[HSE06+D3(BJ)] monoclinic Al₃B₅Sb₈ in Pm, #6: computed band gap = 0.00 eV
[RPBE] karrooite (MgTi₂O₅), +1% biaxial strain in the (001) plane: computed band gap = 2.75 eV [experiment: unstrained MgTi2O5 (pseudobrookite, Cmcm): band gap 3.4 eV]